InP(110) at zero adsorbate coverage, etch step SF6(g) → 2 F (each on 1 In) + SF4 (near the surface, with no covalent bond to it) (SF6 breaking its S-F bond), 1.47 nm² surface cell / r²SCAN+rVV10 / Bader atomic charge of the reacting indium atom in the transition-state structure 1.13 e / Bader atomic charge of the reacting sulfur atom in the transition-state structure 3.31 e / Bader atomic charge of the reacting fluorine atom in the transition-state structure -0.65 e